DFT results

crystal	symmetry	functional	remark	energy of mixing from RbF2 and KF2 in the I4/mmm structure [meV/atom]
KRbF4	Cmmm	GGA-PBEsol	doubtful: the cell and its end members may not have kept one structure	6.758